P-doped amorphous SiO2 (PSG) with eight Si atoms for every P atom (simulation cell Si32P4O74), reaction Si-O + H2 → Si-H + H-O of one molecule with one Si-O bond, before gas exposure, at one 1.63 Å bond chosen for a low TS, where the attacked Si is 4-fold coordinated by O and the leaving O is 2-fold coordinated by Si with a bond angle of 132° by r2SCAN+rVV10 (remark: the glass is a bond-switching model) -> partial charge of the attacked silicon from Bader analysis 3.26 e, Bader effective charge of the departing O atom -1.62 e
rutile (titania), Cu_Ti center, charge +2, spin 5/2, about C1 symmetry, nucleus: O with 2 Ti at 1.89 to 1.99 Å and 1 Cu at 1.96 Å, 1.96 Å from the atom with the most spin, mean of 2 alike by hybrid DFT (HSE06) (remark: a lower, rearranged state exists) -> site-projected net spin of p character (PAW sphere) 0.144 electrons
few-layer WSe2 (N = 4, stacking order AbA BcB CbC BcB), site letters run upward through the stack, cations lowercase and anions uppercase by rev-vdW-DF2 with spin-orbit coupling (remark: not checked against measurements) -> difference in mean electrostatic potential at the atomic sites (layer 2 minus layer 1, counted from the bottom) -41.9 mV, difference in mean electrostatic potential at the atomic sites (layer 3 minus layer 2, counted from the bottom) -1.4 mV, difference in mean electrostatic potential at the atomic sites (layer 4 minus layer 3, counted from the bottom) -9.3 mV
amorphous ternary oxide containing indium and zinc in a mole ratio of 2 to 1, H atom (of a hydroxyl; nearest O at 0.980 and 1.87 Å; its O has Zn at 2.08 Å (which has 5 O), In at 2.24 Å (5 O), Zn at 2.26 Å (5 O)) at interstitial H (charge -1; as a hydroxyl; nearest metals Zn at 2.5 Å, Zn at 2.6 Å, In at 2.6 Å, In at 2.6 Å and In at 2.8 Å) by DFT (r2SCAN) (remark: such values missed their lab check, which had only other elements; a learned potential made the glass; it may ionize in a larger cell; metals trap two of the electrons, and in HSE06 such forms are almost never as stable as charge +1; includes a lasting rearrangement of the glass) -> ²H quadrupolar coupling constant (C_Q) 0.248 MHz, EFG asymmetry parameter η 0.05
gas-phase reaction Si(nBu)F3 → SiHF3 + C4H8, C4H8: 1-butene by CCSD(T)//PBE0-D3(BJ) (remark: not checked against measurements) -> ΔH‡ (298 K), one step 337.7 kJ mol⁻¹
Ga + Ru system (two neutral atoms in free space), lowest-lying state found, rV(r)/(Z_1Z_2) in atomic units by scalar-relativistic r2SCAN (remark: not checked against measurements) -> screening function at an interatomic distance of 1.3 Å 0.00236, screening function at an interatomic distance of 1.4 Å 0.00157, screening function at an interatomic distance of 1.5 Å 0.000983, screening function at an interatomic distance of 1.6 Å 0.000561, screening function at an interatomic distance of 1.8 Å 6.51e-05, screening function at an interatomic distance of 2 Å -0.000156
amorphous ternary oxide containing indium and zinc in a mole ratio of 1 to 3, O atom (bonded to 1 In and 3 Zn; 3.06 Å from the defect) at interstitial H (charge +1; as a hydroxyl; nearest metals Zn at 2.5 Å, Zn at 2.5 Å, Zn at 2.6 Å, Zn at 2.6 Å and Zn at 2.6 Å) by DFT (r2SCAN) (remark: not checked against measurements; a learned potential made the glass; includes a lasting rearrangement of the glass; without the cell's charged background, about 0.2 eV higher per unit of positive charge; with the core hole its sign may differ) -> initial-state contribution to the O 1s binding energy shift from the average over O atoms in the defect-free film -0.01 eV, O 1s BE shift (initial state only, same atom, defective minus pristine) -0.18 eV
amorphous InGaZnO4 (cooled at 270 K/ps), In atom (bonded to 6 O at 2.03 to 2.39 Å), defect-free, quenched sample 1 by r2SCAN with semicore states (remark: such values missed their lab check, which had only other elements; a learned potential made the glass) -> ¹¹⁵In quadrupole coupling C_Q (eQV_zz/h) -272 MHz
the gas-phase reaction CoCl2(py) → CoCl2 + pyridine, py: pyridine by PBE0-D3(BJ) -> Co-N bond length to the leaving ligand in the reactant 2.043 Å, total Mayer-Wiberg bond order to the leaving ligand 0.30, relaxed force constant of the dissociating bond 127 N/m, QTAIM charge of the leaving ligand in the reactant 0.13 e, vertical bond dissociation energy, electronic energy only 158 kJ mol⁻¹
amorphous Al2O3 surface with an OH density of 7.2 nm⁻², MoO2Cl2 adsorbed on a full inhibitor layer of hexamethyldisilazane (bound by SiMe3(NHSiMe3) + H* → SiC3H9* + SiC3H11N; 2.7 per nm²), less one molecule per cell,, supercell area of 1.11 nm² by transition-state theory on ωB97M-V//r2SCAN+rVV10 (remark: not checked against measurements; one patch of a glass that a learned potential made; the slab has a lower form; with estimated vibrations) -> Arrhenius activation energy of molecular desorption at 400 °C 1.25 eV, base-10 logarithm of the rate constant for desorption of the intact molecule in s⁻¹ at 250 °C 5.7, base-10 logarithm of the rate constant for desorption of the intact molecule in s⁻¹ at 400 °C 8.4, base-10 logarithm of the rate constant for desorption of the intact molecule in s⁻¹ at 550 °C 10.1
Ni + Ru system (two neutral atoms in free space), unrestricted formalism, lowest electronic state obtained by scalar-relativistic LDA (remark: unlike r2SCAN's) -> net number of unpaired electrons at 1.6 Å 2
α-quartz silicon dioxide (space group P3221), K_i center, N↑ − N↓ equivalent to 0 μB at q = +1 and 1 μB at q = 0 by HISS (remark: one charge is never the lowest (negative U); such values missed their lab check) -> vertical optical transition energy for electron ionization at q = 0 4.19 eV, vertical transition energy for radiative hole capture, initial charge state 0 4.78 eV